| Formula | Case | Method | Remark | Result |
|---|---|---|---|---|
| amorphous oxide with a metal composition of In:Ga:Zn = 10:1:1 | Zn atom (bonded to 4 O; to 5 O without the defect; 2.93 Å from the defect) at an O vacancy (charge +2; the missing O was bonded to 2 In and 1 Ga; nearest metals Ga at 1.3 Å, In at 2.4 Å, In at 2.5 Å, Zn at 2.9 Å and In at 3.3 Å) | HSE06 on r2SCAN geometries | such values missed their lab check; a learned potential made the glass; includes a lasting rearrangement of the glass | zinc-67 quadrupolar coupling C_Q 15.9 MHz |
| amorphous oxide with a metal composition of In:Ga:Zn = 5:1:6 | Zn atom (bonded to 4 O; 2.75 Å from the defect) at an O vacancy holding two H (charge +2; as one H on metal and a hydroxyl; the missing O was bonded to 2 In and 1 Ga; nearest metals Ga at 1.8 Å, In at 2.3 Å, In at 2.4 Å, Zn at 3.4 Å and Zn at 3.7 Å) | HSE06 on r2SCAN geometries | such values missed their lab check; a learned potential made the glass; the sign means little, as η is near 1 | zinc-67 quadrupolar coupling C_Q 18.5 MHz |
| Ga-Zn-O in the amorphous phase (Ga:Zn at. ratio 5:1) | Zn atom (bonded to 4 O; 3.72 Å from the defect) at an O vacancy holding two H (charge +2; as one H on metal and a hydroxyl; the missing O was bonded to 3 Ga; nearest metals Ga at 1.8 Å, Ga at 2.0 Å, Ga at 2.2 Å, Ga at 3.1 Å and Zn at 3.6 Å) | r2SCAN | such values missed their lab check; a learned potential made the glass | zinc-67 quadrupolar coupling C_Q 34.5 MHz; electric field gradient asymmetry parameter 0.26 |
| In-Zn-O in the amorphous phase (In:Zn at. ratio 1:5) | Zn atom (bonded to 5 O at 2.00 to 2.40 Å), no defects, quench #5 | r2SCAN with semicore states | such values missed their lab check; a learned potential made the glass | zinc-67 quadrupolar coupling C_Q -11.8 MHz |
| amorphous oxide with a metal composition of In:Ga:Zn = 1:4:1 | Zn atom (bonded to 4 O at 1.88 to 2.11 Å), no defects, quench #8 | r2SCAN with semicore states | such values missed their lab check; a learned potential made the glass; the sign means little, as η is near 1 | zinc-67 quadrupolar coupling C_Q 20.1 MHz |
| Ga-Zn-O in the amorphous phase (Ga:Zn at. ratio 1:5) | Zn atom (bonded to 4 O; 3.03 Å from the defect) at interstitial H (charge +1; as a hydroxyl; nearest metals Ga at 2.5 Å, Zn at 2.6 Å, Zn at 2.9 Å, Zn at 2.9 Å and Zn at 3.0 Å) | LAK on r2SCAN geometries | such values missed their lab check; a learned potential made the glass | zinc-67 quadrupolar coupling C_Q 24.8 MHz |
| In-Zn-O in the amorphous phase (In:Zn at. ratio 2:1) | Zn atom (bonded to 4 O at 1.92 to 2.16 Å), no defects, quench #3 | r2SCAN with semicore states | such values missed their lab check; a learned potential made the glass | zinc-67 quadrupolar coupling C_Q 30.8 MHz |
| In-Zn-O in the amorphous phase (In:Zn at. ratio 1:2) | Zn atom (bonded to 4 O; 3.43 Å from the defect) at an O vacancy (charge 0; the missing O was bonded to 4 Zn; nearest metals Zn at 1.6 Å, Zn at 1.7 Å, Zn at 1.8 Å, Zn at 2.4 Å and Zn at 3.4 Å) | LAK on r2SCAN geometries | such values missed their lab check; a learned potential made the glass | zinc-67 quadrupolar coupling C_Q -23.9 MHz |
| amorphous oxide with a metal composition of In:Ga:Zn = 2:1:3 | Zn atom (with a share of the trapped electrons; neighbours O at 1.89, 1.94 and 2.10 Å; nearest metal Zn at 2.44 Å; 2.51 Å from the defect) at interstitial H (charge -1; as a hydroxyl; nearest metals Zn at 2.5 Å, Ga at 2.7 Å, Zn at 2.7 Å, In at 2.9 Å and In at 2.9 Å) | LAK on r2SCAN geometries | such values missed their lab check; a learned potential made the glass; it may ionize in a larger cell; metals trap two of the electrons, and in HSE06 such forms are almost never as stable as charge +1; includes a lasting rearrangement of the glass | zinc-67 quadrupolar coupling C_Q 22.3 MHz; electric field gradient asymmetry parameter 0.43 |
| amorphous In-Ga-Zn oxide (In:Ga:Zn = 5:1:3) | Zn atom (with a share of the trapped electrons; neighbours O at 1.98, 2.00 and 2.04 Å; nearest metal In at 2.58 Å; 2.99 Å from the defect) at interstitial H (charge -1; as a hydroxyl; nearest metals In at 2.5 Å, In at 2.6 Å, In at 2.6 Å, Ga at 2.7 Å and Zn at 3.0 Å) | r2SCAN | such values missed their lab check; a learned potential made the glass; it may ionize in a larger cell; metals trap two of the electrons, and in HSE06 such forms are almost never as stable as charge +1; the sign means little, as η is near 1 | zinc-67 quadrupolar coupling C_Q 11.0 MHz; electric field gradient asymmetry parameter 0.87 |
| amorphous oxide with a metal composition of In:Ga:Zn = 1:3:6 | Zn atom (bonded to 5 O; to 4 O without the defect; 3.44 Å from the defect) at an O vacancy (charge +2; the missing O was bonded to 1 In and 3 Zn; nearest metals Zn at 2.0 Å, Zn at 2.0 Å, In at 2.4 Å, Zn at 2.5 Å and Zn at 2.9 Å) | HSE06 on r2SCAN geometries | such values missed their lab check; a learned potential made the glass | zinc-67 quadrupolar coupling C_Q -17.9 MHz |
| amorphous Ga-Zn oxide (Ga:Zn = 1:1) | Zn atom (bonded to 4 O; 3.57 Å from the defect) at interstitial H (charge +1; as a hydroxyl; nearest metals Ga at 2.4 Å, Zn at 2.6 Å, Ga at 3.2 Å, Zn at 3.4 Å and Zn at 3.6 Å) | r2SCAN | such values missed their lab check; a learned potential made the glass; includes a lasting rearrangement of the glass | zinc-67 quadrupolar coupling C_Q 21.6 MHz; electric field gradient asymmetry parameter 0.56 |
| Ga-Zn-O in the amorphous phase (Ga:Zn at. ratio 2:1) | Zn atom (with a share of the trapped electrons; neighbours O at 2.02 and 2.14 Å; H at 1.75 Å; nearest metal Ga at 2.42 Å; 1.16 Å from the defect) at an O vacancy with one H 2.3 Å away (charge -1; as H on metal; the missing O was bonded to 2 Ga and 1 Zn; the metals nearest to the vacant site are Zn at 1.2 Å, Ga at 1.7 Å, Ga at 2.5 Å, Ga at 3.0 Å and Ga at 3.1 Å) | LAK on r2SCAN geometries | such values missed their lab check; a learned potential made the glass; metals trap two of the electrons | zinc-67 quadrupolar coupling C_Q 20.1 MHz; electric field gradient asymmetry parameter 0.88 |
| amorphous In-Zn oxide (In:Zn = 1:3) | Zn atom (bonded to 4 O; 3.74 Å from the defect) at an O vacancy holding two H (charge 0; as two H on metals; the missing O was bonded to 3 In and 1 Zn; nearest metals In at 1.7 Å, Zn at 2.3 Å, In at 2.4 Å, In at 2.7 Å and In at 3.6 Å) | r2SCAN | such values missed their lab check; a learned potential made the glass; the sign means little, as η is near 1 | zinc-67 quadrupolar coupling C_Q -22.8 MHz; electric field gradient asymmetry parameter 0.91 |
| amorphous oxide with a metal composition of In:Ga:Zn = 1:1:4 | Zn atom (bonded to 3 O and 1 H; to 4 O without the defect; 1.66 Å from the defect) at an O vacancy holding one H (charge +1; as H on metal; the missing O was bonded to 1 In and 2 Zn; nearest metals Zn at 1.7 Å, Zn at 1.7 Å, Zn at 2.8 Å, In at 3.0 Å and In at 3.3 Å) | LAK on r2SCAN geometries | such values missed their lab check; a learned potential made the glass; includes a lasting rearrangement of the glass; the sign means little, as η is near 1 | zinc-67 quadrupolar coupling C_Q -11.8 MHz |
| amorphous oxide with a metal composition of In:Ga:Zn = 3:1:1 | Zn atom (bonded to 4 O at 1.93 to 2.01 Å), no defects, quench #7 | r2SCAN with semicore states | such values missed their lab check; a learned potential made the glass | zinc-67 quadrupolar coupling C_Q 14.4 MHz |
| a-InGaZnO4 (cooling rate 270 K/ps) | Zn atom (neighbours O at 1.93, 1.95, 2.11 and 2.16 Å; nearest metal Ga at 2.98 Å; 3.5 Å from the defect) at an O vacancy (charge +2; the missing O was bonded to 1 In and 2 Ga; nearest metals Ga at 2.0 Å, In at 2.1 Å, In at 2.8 Å, Ga at 3.0 Å and Ga at 3.1 Å) | HSE06 on r2SCAN geometries | such values missed their lab check; a learned potential made the glass; the sign means little, as η is near 1 | zinc-67 quadrupolar coupling C_Q -18.8 MHz; electric field gradient asymmetry parameter 0.88 |
| amorphous oxide with a metal composition of In:Ga:Zn = 2:3:1 | Zn atom (bonded to 5 O at 1.97 to 2.19 Å), no defects, quench #6 | r2SCAN with semicore states | such values missed their lab check; a learned potential made the glass | zinc-67 quadrupolar coupling C_Q 14.9 MHz |
| amorphous oxide with a metal composition of In:Ga:Zn = 1:3:2 | Zn atom (bonded to 5 O at 1.94 to 2.35 Å), no defects, quench #6 | r2SCAN with semicore states | such values missed their lab check; a learned potential made the glass | zinc-67 quadrupolar coupling C_Q -8.6 MHz |
| amorphous oxide with a metal composition of In:Ga:Zn = 1:2:1 | Zn atom (bonded to 4 O; 2.57 Å from the defect) at interstitial H (charge +1; as a hydroxyl; nearest metals Ga at 2.5 Å, Zn at 2.5 Å, Zn at 2.6 Å, In at 2.8 Å and Ga at 3.0 Å) | HSE06 on r2SCAN geometries | such values missed their lab check; a learned potential made the glass | zinc-67 quadrupolar coupling C_Q -24.9 MHz |
| In-Zn-O in the amorphous phase (In:Zn at. ratio 5:1) | Zn atom (neighbours O at 1.98, 1.98, 2.00 and 2.04 Å; nearest metal In at 3.10 Å; 2.34 Å from the defect) at interstitial H (charge +1; as a hydroxyl; nearest metals Zn at 2.3 Å, Zn at 2.3 Å, In at 2.5 Å, In at 2.6 Å and In at 2.7 Å) | LAK on r2SCAN geometries | such values missed their lab check; a learned potential made the glass | zinc-67 quadrupolar coupling C_Q -16.9 MHz; electric field gradient asymmetry parameter 0.24 |
| amorphous In-Ga-Zn oxide (In:Ga:Zn = 2:1:1) | Zn atom (bonded to 4 O; 2.53 Å from the defect) at interstitial H (charge +1; as a hydroxyl; nearest metals Zn at 2.5 Å, In at 2.6 Å, Zn at 2.7 Å, Ga at 2.9 Å and Zn at 2.9 Å) | r2SCAN | such values missed their lab check; a learned potential made the glass; includes a lasting rearrangement of the glass | zinc-67 quadrupolar coupling C_Q 22.2 MHz; electric field gradient asymmetry parameter 0.65 |
| Ga-Zn-O in the amorphous phase (Ga:Zn at. ratio 1:2) | Zn atom (neighbours O at 1.92, 1.99, 2.06 and 2.27 Å; nearest metal Ga at 2.84 Å; 2.79 Å from the defect) at interstitial H (charge +1; as a hydroxyl; nearest metals Zn at 2.3 Å, Zn at 2.5 Å, Ga at 2.6 Å, Zn at 2.8 Å and Ga at 2.9 Å) | LAK on r2SCAN geometries | such values missed their lab check; a learned potential made the glass; includes a lasting rearrangement of the glass | zinc-67 quadrupolar coupling C_Q 33.2 MHz; electric field gradient asymmetry parameter 0.79 |